Task: estimate the PET-OMAD-S (machine-learned potential) result for Pb₃SnS₃Se (R3m, No. 160).
Answer: bulk modulus 53 GPa

Task: estimate the PET-OMAD-S+D3(BJ) (machine-learned potential) result for the aluminum gallium selenide Al₅GaSe₆ (Cm, No. 8).
Answer: bulk modulus 39 GPa

Q: What does DFT (r2SCAN) give for the gold mercury sulfide AuHgS (C2/m, No. 12)?
A: The bulk modulus is 32 GPa.

Task: estimate the MACE-MPA-0 (machine-learned potential) result for Pt5Zn3 (Cmmm).
Answer: bulk modulus 187 GPa

Q: What does DFT-LDA give for Al₂SiSe (I4̄2d, No. 122)?
A: The bulk modulus is 66 GPa.

Task: estimate the DFT (r2SCAN) result for the Y-Au compound Y₃Au₅ (P6̄2m, No. 189).
Answer: bulk modulus 100 GPa

Q: What does DFT (PBEsol) give for the Mg-Pd-Ga-Al compound Mg₃PdGa₂Al₃ (P6̄2m, No. 189)?
A: The bulk modulus is 69 GPa.

Task: estimate the DFT (r2SCAN) result for CsK2InBr4 (I4/mmm).
Answer: bulk modulus 15 GPa

Q: What does DFT (PBEsol) give for KVCl6 (F-43m)?
A: The bulk modulus is 9 GPa.

Task: estimate the PET-OMat-S (machine-learned potential) result for CuAuB₂S₄ (P1, No. 1).
Answer: bulk modulus 54 GPa

Q: What does PET-OMat-S (machine-learned potential) give for the hafnium cobalt germanide HfCo₄Ge₆ (I4̄2m, No. 121)?
A: The bulk modulus is 135 GPa.

Q: What does PET-OMat-S (machine-learned potential) give for the Hf-Pt-Ni-Al compound Hf₃Pt₂NiAl₃ (P6̄2m, No. 189)?
A: The bulk modulus is 151 GPa.